First-principles data

- RuAg (P4/mmm): PBE electronic DOS in a window of about ±0.2 eV centered on the Fermi energy 1.348 states/eV per atom, average vF 3.755 10⁵ m/s, degree of spin polarisation around EF 5.52 %